Calculated properties

Task: estimate the vdW-DF-cx result for Zn3STeSe (space group Cc) (remark: doubtful: it includes the strain energy of another functional's geometry).
Answer: mixing energy relative to Zn3SSe2 and Zn3STe2 in the Cc structure 7.611 meV atom⁻¹

Q: What does vdW-DF-cx give for Zn6S2TeSe3 (space group No. 1) (remark: doubtful: it includes the strain energy of another functional's geometry)?
A: The mixing energy relative to Zn3SSe2 and Zn3STe2 in the Cc structure is 7.720 meV atom⁻¹.